Computed values

1. CNTi2 (No. 65), [001], [100] shear strain component = +3.6%: MACE-MPA-0 (machine-learned potential) strain energy per atom 8.199 meV per atom, τ_shear 7.383 GPa
2. rock salt strontium telluride (No. 225), +3% biaxial strain parallel to (001): SCAN (remark: doubtful) conduction-band effective mass 0.38 mₑ
3. BaGaLiP2 (No. 119): GW (G0W0@PBE) theoretical band-gap energy 0.92 eV
4. BaO3Re (No. 186), +2% biaxial strain parallel to (0001): PBEsol atomic volume 15.9 Å^3/atom